DFT results

Within r²SCAN, NiAg4Al5 (Pm) is found to have a cell length a of 2.910 angstrom, a length of lattice vector b of 4.237 angstrom and a c lattice constant of 12.67 angstrom.
Within HSE06, the Sb_Te defect in CdGa2Se2Te2 (C2, no. 5) (1 of 10 replaced) is found to have a cell length a of 8.344 angstrom, a length of lattice vector b of 11.35 angstrom, a c lattice constant of 5.982 angstrom, a ⟨dNN⟩ (dopant site, 3-fold coordination) of 2.684 angstrom and a relative variation of the volume per atom of 0.342 %.
Within GGA-PBEsol, the In_Tl defect in TlTe (C2/c, no. 15) (1 of 16 replaced) is found to have a cell length a of 14.24 angstrom, a length of lattice vector b of 12.81 angstrom, a c lattice constant of 6.071 angstrom, a ⟨dNN⟩ (dopant site, 10-fold coordination) of 3.451 angstrom and a relative variation of the volume per atom of -0.346 %.
Within GGA-PBEsol, the Li_Ga defect (next to 8 Ga and 1 Ge) in Ga8Ge (C2/m, no. 12) (1 of 24 replaced) is found to have a cell length a of 2.762 angstrom, a length of lattice vector b of 15.64 angstrom, a c lattice constant of 7.540 angstrom, a ⟨dNN⟩ (dopant site, 9-fold coordination) of 2.850 angstrom and a relative variation of the volume per atom of -0.789 %.